DFT results

At the PBEsol level, a neutral nickel-on-silver antisite defect in NiAgAl$_2$ [P4/mmm, tetragonal] (32 atoms/cell) shows a density of states within about 0.4 eV of the Fermi energy of 0.306 states/eV per atom.